Calculated properties

SnSi3C4 (P3m1), N substituting for C (site 1 of 4), under -1.5% of biaxial strain in the (0001) plane (on the ordered crystal's own axes), 1 in 16; r²SCAN; substitutional energy: 0.3 eV
InGaN2 (P3m1), S substituting for N (next to 1 Ga and 3 In), under +1% of biaxial strain in the (0001) plane (on the ordered crystal's own axes), 1 in 18; GGA-PBE (remark: doubtful: it includes the strain energy of another functional's geometry); substitutional energy: 0.9 eV
trigonal CrMo₃N₄ (P3̄m1), indium on the chromium site (InCr), 1/4 substitution; MACE-MPA-0 (machine-learned potential); substitutional energy: 2.9 eV
cubic BiTaK₂O₆ (Fm3̄m), fluorine on the oxygen site (FO), 1/18 substitution; GGA-PBE (remark: doubtful); substitutional energy: -2.0 eV
monoclinic SnGeBr₂I₂ (P2/m), bismuth on the tin site (BiSn), 1/4 substitution; PET-MAD-S 1.6 (machine-learned potential) (remark: doubtful: it includes the strain energy of another functional's geometry); substitutional energy: 0.9 eV
Cd2SSe (Pm), Bi substituting for Se (site 2 of 4), 1 in 8; r²SCAN (remark: doubtful: it includes the strain energy of another functional's geometry); substitutional energy: 2.8 eV
rhombohedral SnPbSeTe (R3m), indium on the tin site (InSn), 1/7 substitution; GGA-PBE (remark: doubtful: the cells may differ in a second way, such as a distortion that only some of them made, so their differences needn't come from the stated change); substitutional energy: 0.1 eV
rhombohedral ZnHgS₂ (R3m), copper on the zinc site (CuZn), 1/7 substitution; GGA-PBEsol; substitutional energy: 1.5 eV
MnV (Pm-3m), Ag substituting for V, 1 in 16; TPSS (remark: doubtful: it includes the strain energy of another functional's geometry); substitutional energy: 3.3 eV
orthorhombic ZrGe₃O₈ (Immm), bismuth on the germanium site (BiGe) (site 2 of 2), 1/6 substitution; SevenNet-l3i5+D3(BJ) (machine-learned potential); substitutional energy: 2.9 eV
Ga4NPAs2 (I-4), Si substituting for N, 1 in 4; GGA-PBE (remark: doubtful: it includes the strain energy of another functional's geometry); substitutional energy: 1.2 eV
orthorhombic NiSi (Pnma), gallium on the silicon site (GaSi), 1/16 substitution; r²SCAN; substitutional energy: 0.2 eV
rhombohedral Ge₃Si₃N₈ (R3), oxygen on the nitrogen site (ON) (next to 3 Si), 1/16 substitution; r²SCAN; substitutional energy: 0.9 eV
trigonal Al₅InN₆ (P31m), zinc on the aluminum site (ZnAl) (site 1 of 2), 1/15 substitution; PBE+D3(BJ) (remark: doubtful: it includes the strain energy of another functional's geometry); substitutional energy: 4.4 eV
hexagonal GeSb₄Te₇ (P3̄m1), bismuth on the antimony site (BiSb) (site 2 of 2), 1/16 substitution; MACE-MPA-0 (machine-learned potential) (remark: doubtful: it includes the strain energy of another functional's geometry); substitutional energy: -0.3 eV
trigonal GaInAsSb (P3m1), tin on the antimony site (SnSb), 1/9 substitution; PBE+D3(BJ) (remark: doubtful: it includes the strain energy of another functional's geometry); substitutional energy: 0.6 eV
1T-TiS2 (P-3m1), Bi substituting for Ti, under +1% of biaxial strain in the (0001) plane, 1 in 9; LDA (remark: doubtful: it includes the strain energy of another functional's geometry); substitutional energy: 4.4 eV
face-centered cubic Ni, substitutional iron impurity (FeNi), 1/27 substitution; GGA-PBEsol; substitutional energy: -0.4 eV
trigonal Sn₂CdAu (P3̄m1), magnesium on the cadmium site (MgCd), 1/9 substitution; MACE-MPA-0 (machine-learned potential); substitutional energy: -0.5 eV
cubic SnMg₄SiO₈ (F4̄3m), cadmium on the magnesium site (CdMg), 1/8 substitution; PBEsol+D3(BJ) (remark: doubtful: it includes the strain energy of another functional's geometry); substitutional energy: 4.2 eV
trigonal Al₄TeSeS₂ (P3m1), zinc on the aluminum site (ZnAl) (site 3 of 4), 1/16 substitution; PBE+rVV10L (remark: doubtful: it includes the strain energy of another functional's geometry); substitutional energy: 0.9 eV
monoclinic Mo₃WS₅Se₃ (Cm), chromium on the molybdenum site (CrMo) (site 1 of 3), 1/6 substitution; rev-vdW-DF2 (remark: doubtful: it includes the strain energy of another functional's geometry); substitutional energy: 0.8 eV
monoclinic ZnHg₂Te₃ (C2), cadmium on the mercury site (CdHg), 1/8 substitution; PET-OMat-S+D3(BJ) (machine-learned potential); substitutional energy: -0.4 eV
trigonal Hf₃CN₂ (P3̄m1), phosphorus on the carbon site (PC), 1/4 substitution; vdW-DF-C09 (remark: doubtful: it includes the strain energy of another functional's geometry); substitutional energy: 1.9 eV